Calculations on TiCd (space group P4/nmm) with DFT (PBEsol) yield a lattice constant a of 2.864 Å, a lattice constant c of 8.866 Å, a density of 7.322 g/cm³, a mean distance to the nearest neighbour of 2.835 Å and a shortest distance between two atoms of 2.807 Å. In the lab, TiCd (P4/nmm) shows a = 2.904, c = 8.954 Å (B11).